Calculated properties

3C-silver, +3% (111) biaxial strain, out-of-plane dimension fixed by SCAN+rVV10 → resistivity times mean free path, ρλ (in the basal plane) 8.910 10⁻¹⁶ Ω m², resistivity times mean free path, ρλ (along c) 8.645 10⁻¹⁶ Ω m²
BaPdLi2 (space group R-3m), on the lattice of BaPdAg2 by DFT (r2SCAN) → resistivity times mean free path, ρλ (in the basal plane) 22.32 10⁻¹⁶ Ω m², resistivity times mean free path, ρλ (along c) 31.44 10⁻¹⁶ Ω m²
WC-type molybdenum phosphide by BLYP → resistivity times mean free path, ρλ (in the basal plane) 13.59 10⁻¹⁶ Ω m², resistivity times mean free path, ρλ (along c) 9.356 10⁻¹⁶ Ω m²
HfVW (space group P4/nmm) by DFT (PBEsol) → resistivity times mean free path, ρλ (in the basal plane) 5.926 10⁻¹⁶ Ω m², resistivity times mean free path, ρλ (along c) 14.20 10⁻¹⁶ Ω m², Poisson's ratio (Hill average) 0.388, longitudinal speed of sound in a polycrystal 4.033 km/s, transverse speed of sound in a polycrystal 1.724 km/s, elastic Debye temperature 227.8 K
HfNbP2 (space group R3m) by optB88-vdW → resistivity times mean free path, ρλ (in the basal plane) 14.36 10⁻¹⁶ Ω m², resistivity times mean free path, ρλ (along c) 11.11 10⁻¹⁶ Ω m²
AuRh3 (space group P-6m2), on the lattice of IrRh3 by DFT (PBEsol) → resistivity times mean free path, ρλ (in the basal plane) 4.811 10⁻¹⁶ Ω m², resistivity times mean free path, ρλ (along c) 5.006 10⁻¹⁶ Ω m²
NbCu (space group P6$_{3}$/mmc) by DFT (r2SCAN) → resistivity times mean free path, ρλ (in the basal plane) 25.61 10⁻¹⁶ Ω m², resistivity times mean free path, ρλ (along c) 27.80 10⁻¹⁶ Ω m²
HfZrVN$_{2}$ (space group R3m) by DFT (PBEsol) → resistivity times mean free path, ρλ (in the basal plane) 17.98 10⁻¹⁶ Ω m², resistivity times mean free path, ρλ (along c) 8.837 10⁻¹⁶ Ω m², Poisson's ratio (Hill average) 0.262, longitudinal speed of sound in a polycrystal 6.559 km/s, transverse speed of sound in a polycrystal 3.723 km/s, elastic Debye temperature 532.7 K